reaction Co(acac)2* → Co(acac)* + acac* on Si-terminated CoSi2(111) precovered with 5.4 Cl per nm², 1.49 nm² cell, acac: acetylacetonate by harmonic transition-state theory on optB88-vdW//rev-vdW-DF2 (remark: the same calculation in rev-vdW-DF2 missed its lab check on clean surfaces' barriers; a lower path may have been missed; DFT didn't follow the whole path; may be too fast, as any rise to the separated fragments isn't counted) → base-10 logarithm of the forward reaction rate constant in s⁻¹ at 200 °C 10.9, base-10 logarithm of the forward reaction rate constant in s⁻¹ at 300 °C 11.3, base-10 logarithm of the forward reaction rate constant in s⁻¹ at 400 °C 11.7, log₁₀ of the reaction probability per gas-surface collision at 300 °C, without blocking by the layer 0.0
amorphous In-Ga oxide (In:Ga = 1:2), Ga atom (neighbours O at 1.85, 1.85 and 1.89 Å; H at 1.55 Å; nearest metal Ga at 3.00 Å; 1.55 Å from the defect) at interstitial H (charge -1; as H on metal; nearest metals Ga at 1.5 Å, In at 2.7 Å, Ga at 2.8 Å, Ga at 3.5 Å and Ga at 3.6 Å) by r2SCAN (remark: not checked against measurements; a learned potential made the glass; usually not the lowest form at this charge; includes a lasting rearrangement of the glass; without the cell's charged background, about 0.2 eV higher per unit of positive charge; with the core hole its sign may differ) → ΔEB(Ga 1s, initial state) with respect to the pristine-film Ga average -0.39 eV, initial-state Ga 1s core-level shift (CLS) from the same atom's binding energy in the pristine structure -0.12 eV
F_O in amorphous In-Zn oxide (In:Zn = 1:5), O site originally coordinated by four Zn atoms at 1.93, 1.99, 2.04 and 2.07 Å by HSE06 (remark: a learned potential made the glass; not checked against measurements; one site in one model; one of its charges may have a lower form; in a larger cell the conduction band may take its electrons) → (-/+) thermodynamic transition level below the conduction band edge -1.46 eV
amorphous 2:1:3 indium-gallium-zinc oxide, O atom (bonded to 3 In and 1 Zn at 2.01 to 2.27 Å), quenched sample no. 6, free of defects by r2SCAN (remark: such values missed their lab check; a learned potential made the glass) → C_Q(¹⁷O) 2.61 MHz, electric-field-gradient (EFG) asymmetry η 0.33
bixbyite In2O3 (Ia-3), Ga on In's site next to a vacancy of In, on the In site with 6 O neighbours at a mean 2.19 Å and the In site with 6 O neighbours at a mean 2.19 Å, net spin 1 μB at charge 0 and 0 μB at charge -1 by r²SCAN + one-dimensional multiphonon theory with HSE06 coupling (remark: a lower electronic state was found; such values missed their lab check badly, and real capture can be far faster) → direct NMP electron capture cross section, 300 K, charge state 0 2.8e-19 cm²
the aqueous cleavage of the Si-N bond of SiCl(OH)2-NHSiH3 (a cluster model of nitride with leftover Cl) by HO2⁻ (keeping its O-O bond), 3 further explicit waters, etchant at 1 mol/L, associative path by LC-ωPBE-D3(BJ)/SMD//B3LYP-D4 (remark: this method missed its lab check; the change with temperature is unreliable; ωB97M-V's Si-N barriers are far below those from measured etch rates) → per-bond log10 TST rate (rate in s⁻¹) for 1 M etchant at T = 80 °C 4.6
wurtzite GaN with 12.5% Mg and 12.5% Sn on the cation sublattice, 0 GPa, Ga36Mg6Sn6N48 quasirandom supercell, single configuration by r2SCAN (remark: not checked against measurements) → longitudinal bulk acoustic wave velocity along the c axis, open circuit 7.59 km/s
one Sn atom on free-standing monolayer 1T-HfSe2 with two Se vacancies, one in each face and as close as they can be, where it lands by r²SCAN+rVV10 → Bader effective charge of Sn, positive for electron loss -0.48 e, shortest Sn-Hf distance 3.00 angstrom
hafnon (HfSiO4), Fe_Hf, charge -1, spin 5/2, about D2d symmetry, nucleus: O with 1 Si at 1.61 Å, 1 Hf at 2.06 Å and 1 Fe at 2.32 Å, 2.32 Å from the atom with the most spin, mean of 4 alike by r²SCAN on HSE06 geometries → oxygen-17 quadrupole coupling constant (QCC) -2.65 MHz, N↑ − N↓ in the atom's Voronoi cell 0.072 electrons
cubic In2O3 (space group Ia-3) in which S replaces 2.08% of the O atoms (9.5×10²⁰ cm⁻³), regularly spaced neutral dopants, constrained to the pristine r2SCAN cell, no SO coupling by LAK on r²SCAN geometries (remark: not checked against measurements) → VBM shift upon doping, with host-core alignment -0.020 eV, spectral weight retained by the valence band edge 91 %, sulfur character of the valence band edge 6.9 %, doping-induced conduction band edge shift (aligned at the host cores) 0.091 eV, Bloch spectral weight of the CB edge 97 %, S character of the CBM 1.1 %
bond scission of adsorbed CH3CH2CH2 that gives CH3CHCH2* and H* on iridium (100) by optB88-vdW//rev-vdW-DF2 (remark: not checked against measurements) → energy of reaction with all species adsorbed separately -0.59 eV
gaseous In(iPr-fmd)2, name: bis(N,N'-diisopropylformamidinato)indium by binary-encounter-Bethe (BEB) theory on G0W0 levels//ωB97X-D3(BJ) (remark: not checked against measurements) → total electron-impact ionization cross section Q_ion(50 eV) 52.1 Å², total electron-impact ionization cross section Q_ion(70 eV) 54.9 Å², total electron-impact ionization cross section Q_ion(100 eV) 53.3 Å², total electron-impact ionization cross section Q_ion(200 eV) 42.3 Å², total electron-impact ionization cross section Q_ion(500 eV) 24.9 Å², total electron-impact ionization cross section Q_ion(1000 eV) 15.1 Å²
H loss from cyclo[CH(CH3)CH2CH2CH2CH2]* to the surface, giving cyclo[C(CH3)CH2CH2CH2CH2]* + H*, on Rh(100) by RPBE//rev-vdW-DF2 (remark: the reactant is unbound in this method, so this means little) → energy barrier for the surface reaction from the adsorbed initial state 1.03 eV
amorphous 2:3:1 indium-gallium-zinc oxide, Ga atom (neighbours O at 1.84, 1.85 and 1.89 Å; H at 1.55 Å; nearest metal Ga at 3.00 Å; 1.55 Å from the defect) at an O vacancy holding two H (charge 0; as two H on metals; the missing O was bonded to 1 In and 2 Ga; nearest metals In at 1.9 Å, Ga at 2.0 Å, Ga at 2.5 Å, Ga at 3.2 Å and Ga at 3.6 Å) by HSE06 ΔSCF on r²SCAN geometries (remark: not checked against measurements; a learned potential made the glass; includes a lasting rearrangement of the glass) → gallium 2p core-level binding energy minus its mean value in the film without defects 0.04 eV
monoclinic ZrO2 (#14), N_i, total magnetic moment 0 μB for q = +1 and 1 μB for q = 0, metastable configuration at q = +1 by HISS (remark: a lower electronic state was found; one charge is never the lowest (negative U); such values missed their lab check) → structural relaxation energy of the q = +1 state from the atomic positions of the q = 0 state 2.36 eV
5-layer stack of H-MoTe2 in AbA BcB CaC BcB CaC stacking, stacking listed bottom to top, anions in uppercase by rev-vdW-DF2 (remark: not checked against measurements; sensitive to the choice of valence shells) → vdW gap d_vdW between layers 1 and 2 from the bottom (atomic plane to atomic plane) 3.436 angstrom, vdW gap d_vdW between layers 2 and 3 from the bottom (atomic plane to atomic plane) 3.441 angstrom, vdW gap d_vdW between layers 3 and 4 from the bottom (atomic plane to atomic plane) 3.445 angstrom, vdW gap d_vdW between layers 4 and 5 from the bottom (atomic plane to atomic plane) 3.442 angstrom